First-principles data

We ran DFT (r2SCAN) on a single additional Au atom in RuSi (Pm3̄m) (on a Si site, having kicked out the Si atom) and found that its magnetic moment on the Au atom is 0 μB, its relaxation volume is 30.3 Å³, its nearest Au–Si separation is 2.60 Å and its nearest Au–Ru separation is 2.68 Å.